regular C-C bond with added 2 H near the interface of SiO2 on the polar faces of 4H-SiC (model 4), 1.1 Å into the 4H-SiC from interface 1, the Si face, (0001), of 4H-SiC against SiO2 by HSE06 (remark: one site in one model; a metastable level; the defect moves or rebonds away from this site; this method missed its lab check) → thermodynamic charge-state transition energy (+2/+1) measured from the valence band top of 4H-SiC 1.08 eV